K2LiGeCl5 [Cmc21] by HSE06 → calculated band gap 3.86 eV
La2PdSn2 [C2/m] by HSE06 → calculated band gap 0.00 eV
Ni2CuSi [Fm-3m] by r²SCAN → calculated band gap 0.00 eV
LiPaN2 [I41/amd] by r²SCAN → calculated band gap 1.98 eV
Ca2Zr3O8 [C2/m] by GW (G0W0 from r2SCAN) → calculated band gap 6.15 eV
Sc2O2Se [Fddd] by HSE06 → calculated band gap 2.96 eV
BaMn2AsP [I4mm] by HSE06 → calculated band gap 1.04 eV
BaSrCa2Se4 [P2/m] by r2SCAN+rVV10 → calculated band gap 2.32 eV
CuMn4O8 [C2/m] by r2SCAN+U → calculated band gap 1.01 eV
Co6AlGe [P4/mmm] by r²SCAN → calculated band gap 0.00 eV
Yb2MnSe4 [Fd-3m] by r2SCAN+rVV10 → calculated band gap 0.00 eV
FrPdH2 [Cmcm] by r²SCAN → calculated band gap 0.00 eV
C16H14O10 [P-1] by HSE06 → calculated band gap 3.34 eV
Ba3YPt2O9 [P-3m1] by r²SCAN → calculated band gap 0.00 eV
Na3NpPu3S8 [R-3m] by HSE06 → calculated band gap 2.00 eV
HfGe2 [Fddd] by r²SCAN → calculated band gap 0.00 eV; vs measured: HfGe2 (Cmcm): band gap = 0 eV (a metal, no gap)
Tl2Co3ScF12 [C2/m] by r2SCAN+U → calculated band gap 0.00 eV
Na2Hg3S4 [Pbca] by HSE06 → calculated band gap 2.21 eV
NaInTeSe [Cc] by HSE06 → calculated band gap 2.15 eV
Ta4CSe5 [C2/m] by HSE06 → calculated band gap 0.00 eV
CsCdMoF6 [Imma] by HSE06 → calculated band gap 3.35 eV
Ba8As3PBr4 [R-3m] by HSE06 → calculated band gap 1.78 eV
SrSnSiO5 [C2/c] by GW (G0W0 from r2SCAN) → calculated band gap 6.06 eV
Sr2Fe2OSe2F2 [I4/mmm] by HSE06 → calculated band gap 3.02 eV
K2MgBr3F [Immm] by HSE06 → calculated band gap 5.34 eV
CaPbTi2O6 [Amm2] by HSE06 → calculated band gap 3.71 eV
CaCuRhF6 [P42nm] by HSE06 → calculated band gap 1.70 eV
Ag14AlSn [Amm2] by r²SCAN → calculated band gap 0.00 eV
MgMn2V4O12 [C2] by HSE06 → calculated band gap 2.28 eV
NaYb(SO4)F [C2/c] by HSE06 → calculated band gap 1.90 eV
PbEuCu2F8 [I422] by r²SCAN → calculated band gap 0.00 eV
TlHgIBr2 [P21/m] by r2SCAN+rVV10 → calculated band gap 2.35 eV